Within DFT-r2SCAN, manganese incorporated on the nickel sublattice in Ni3 Si1 (space group Pm-3m, cubic) (remark: not checked against measurements) is found to have a solution energy (against bulk Mn and bulk Ni) of 0.10 eV. Within DFT-r2SCAN, O trapped at a vacancy of Nb in Nb2N (space group P-31m) (O next to 5 Nb and 2 N, including the vacancy's formation, O taken from O2 gas, removed Nb referred to the pure element) (remark: not checked against measurements) is found to have a solution energy (without zero-point energy) of -0.96 eV and a solution energy (with zero-point energy) of -0.92 eV. Indium incorporated on the rhodium sublattice in Al1 Rh1 (space group Pm-3m, cubic) was studied in optB86b-vdW on r2SCAN geometries (remark: not checked against measurements; may not be converged with the cell's size), where its solution energy (against bulk In and bulk Rh) equals 4.38 eV. Within RPBE on r2SCAN geometries, copper incorporated on the silicon sublattice in Rh1 Si1 (space group Pnma, orthorhombic) (remark: not checked against measurements) is found to have a solution energy (against bulk Cu and bulk Si) of 2.33 eV. Within RPBE on r2SCAN geometries, chromium incorporated on the titanium sublattice in Si2 Ti1 (space group Cmcm, orthorhombic) (remark: not checked against measurements) is found to have a solution energy (against bulk Cr and bulk Ti) of 1.88 eV. Within PBEsol on rescaled RPBE geometries, I bound to a monovacancy in Ni (space group Fm-3m, cubic) (FM, I coordinated by 12 Ni, including the vacancy formation energy, relative to I2 gas) (remark: not checked against measurements) is found to have a solution energy (without zero-point energy) of 1.93 eV and a solution energy (with zero-point energy from RPBE) of 1.94 eV. Indium at an interstitial site in C2 Si1 Ti3 (space group P63/mmc, hexagonal) was studied in PBEsol on r2SCAN geometries (remark: not checked against measurements; it pushes an atom of Si off its site), where its solution energy (against bulk In) equals 1.89 eV. Substitutional lithium in Al (space group Fm-3m, cubic) was studied in PBEsol on r2SCAN geometries (remark: not checked against measurements), where its solution energy (against bulk Li) equals -0.35 eV. Within r2SCAN+rVV10 on rescaled r2SCAN geometries, Cl at a vacancy trap on the N sublattice of C1 N1 Ti2 (space group I41/amd, tetragonal) (Cl adjacent to 6 Ti, 8 C, 4 N (vacancy creation included, Cl2(g) reservoir, removed N to the pure element)) (remark: not checked against measurements) is found to have a solution energy (without zero-point energy) of 3.43 eV and a solution energy (with zero-point energy from r2SCAN) of 3.48 eV. Br at a vacancy trap on the Zr sublattice of N1 Zr1 (space group Fm-3m, cubic) (6 N and 4 Zr around Br, counting Zr vacancy formation relative to pure Zr, Br supplied by HBr with loss of H2) was studied in r2SCAN+rVV10 on rescaled r2SCAN geometries (remark: not checked against measurements), where its solution energy (without zero-point energy) equals 7.30 eV and its solution energy (with zero-point energy from r2SCAN) equals 7.31 eV. Indium incorporated on the tantalum sublattice in N5 Ta4 (space group I4/m, tetragonal) was studied in RPBE on r2SCAN geometries (remark: not checked against measurements), where its solution energy (against bulk In and bulk Ta) equals 4.55 eV. Tin incorporated on the carbon sublattice in C1 Ta2 (space group P-3m1, trigonal) (rich limits from the elemental reference phases or the onset of spontaneous vacancy formation, neglecting secondary compound phases) was studied in PBEsol on r2SCAN geometries (remark: not checked against measurements), where its solution energy (Ta-rich, Sn from bulk Sn) equals 7.16 eV and its solution energy (C-rich, Sn from bulk Sn) equals 9.16 eV.